Computed values

tetragonal Cs2ZnSiTe4 [I-42m, #121] by GGA-PBEsol → C13 7.14 GPa, C33 60.13 GPa, C44 7.88 GPa, ν_H 0.288, longitudinal sound velocity v_l (polycrystalline) 2.461 km/s, isotropic aggregate V_S 1.342 km/s
Ti2Rh [I4/mmm], -2.4% biaxial strain in the (001) plane by GGA-PBEsol → Fermi velocity averaged over the Fermi surface 4.529 10⁵ m/s, E(ε) − E(0) 16.37 meV atom⁻¹, half-trace of the in-plane stress tensor (compression negative) -7.302 GPa